{"formula": "orthorhombic Rb2AgBrCl3", "sg": "Amm2", "xc": "r2SCAN+rVV10", "Rb 4p orbital occupancy per atom": 6.0, "normalized first moment of the occupied Rb 4p projected density of states about the VBM [eV]": -9.46, "Ag 4d orbital occupancy per atom": 9.5, "normalized first moment of the occupied Ag 4d projected density of states about the VBM [eV]": -3.70, "Br 4p orbital occupancy per atom": 5.5, "normalized first moment of the occupied Br 4p projected density of states about the VBM [eV]": -1.63}
{"formula": "tetragonal Ti-Au-Sn compound Ti2AuSn", "sg": "I4/mmm", "xc": "r2SCAN", "Sn 5p orbital occupancy per atom": 3.2, "occupied Sn 5p band centre relative to E_F [eV]": -3.60}
{"formula": "triclinic lanthanum bismuth titanium oxide (LaBi7Ti6O24)", "sg": "P1", "xc": "r2SCAN", "Bi 6p orbital occupancy per atom": 1.3, "normalized first moment of the occupied Bi 6p projected density of states about the VBM [eV]": -3.64, "Ti 3d orbital occupancy per atom": 2.0, "normalized first moment of the occupied Ti 3d projected density of states about the VBM [eV]": -3.19, "O 2p orbital occupancy per atom": 4.9, "normalized first moment of the occupied O 2p projected density of states about the VBM [eV]": -2.47}
{"formula": "monoclinic potassium rhodium chloride (K3RhCl6)", "sg": "P21/c", "xc": "r2SCAN+rVV10", "K 3p orbital occupancy per atom": 6.0, "normalized first moment of the occupied K 3p projected density of states about the VBM [eV]": -12.18, "Rh 4d orbital occupancy per atom": 7.6, "normalized first moment of the occupied Rh 4d projected density of states about the VBM [eV]": -1.86, "Cl 3p orbital occupancy per atom": 5.5, "normalized first moment of the occupied Cl 3p projected density of states about the VBM [eV]": -2.30}
{"formula": "monoclinic C4H7CdIN2OS2", "sg": "P21/c", "xc": "r2SCAN+rVV10", "N 2p orbital occupancy per atom": 3.9, "normalized first moment of the occupied N 2p projected density of states about the VBM [eV]": -4.87, "H 1s orbital occupancy per atom": 0.7, "normalized first moment of the occupied H 1s projected density of states about the VBM [eV]": -5.95, "S 3p orbital occupancy per atom": 4.4, "normalized first moment of the occupied S 3p projected density of states about the VBM [eV]": -2.10}
{"formula": "monoclinic Co-Ga compound Co6Ga5", "sg": "C2/m", "xc": "r2SCAN", "Co 3d orbital occupancy per atom": 7.8, "occupied Co 3d band centre relative to E_F [eV]": -2.43, "Ga 4s orbital occupancy per atom": 1.2, "occupied Ga 4s band centre relative to E_F [eV]": -7.09, "Ga 4p orbital occupancy per atom": 2.4, "occupied Ga 4p band centre relative to E_F [eV]": -4.12}
{"formula": "trigonal CsKTeO3", "sg": "P-3m1", "xc": "r2SCAN", "Te 5p orbital occupancy per atom": 2.1, "normalized first moment of the occupied Te 5p projected density of states about the VBM [eV]": -3.44, "O 2p orbital occupancy per atom": 5.1, "normalized first moment of the occupied O 2p projected density of states about the VBM [eV]": -1.53}
{"formula": "orthorhombic scandium gallium antimonide (Sc6Ga5Sb)", "sg": "Cmmm", "xc": "r2SCAN", "Sc 3d orbital occupancy per atom": 1.9, "occupied Sc 3d band centre relative to E_F [eV]": -1.80, "Ga 4s orbital occupancy per atom": 1.2, "occupied Ga 4s band centre relative to E_F [eV]": -6.53, "Ga 4p orbital occupancy per atom": 2.4, "occupied Ga 4p band centre relative to E_F [eV]": -2.68}
{"formula": "rhombohedral Ta-Ni-Al compound Ta2NiAl3", "sg": "R-3m", "xc": "r2SCAN", "Ta 5d orbital occupancy per atom": 4.1, "occupied Ta 5d band centre relative to E_F [eV]": -1.89, "Ni 3d orbital occupancy per atom": 8.9, "occupied Ni 3d band centre relative to E_F [eV]": -2.16, "Al 3p orbital occupancy per atom": 2.4, "occupied Al 3p band centre relative to E_F [eV]": -3.77}
{"formula": "monoclinic Sr-Mg-In compound Sr4MgIn", "sg": "C2/c", "xc": "r2SCAN", "In 5s orbital occupancy per atom": 1.7, "occupied In 5s band centre relative to E_F [eV]": -5.08, "In 5p orbital occupancy per atom": 3.7, "occupied In 5p band centre relative to E_F [eV]": -0.91}
{"formula": "monoclinic Sc6C2PS3", "sg": "C2/m", "xc": "r2SCAN", "Sc 3d orbital occupancy per atom": 1.8, "C 2p orbital occupancy per atom": 3.5, "occupied C 2p band centre relative to E_F [eV]": -2.33, "P 3p orbital occupancy per atom": 4.1, "occupied P 3p band centre relative to E_F [eV]": -3.28, "S 3p orbital occupancy per atom": 4.8}
{"formula": "Zr2GaP", "sg": "P21/m", "xc": "r2SCAN", "P 3p orbital occupancy per atom": 3.5, "occupied P 3p band centre relative to E_F [eV]": -4.78}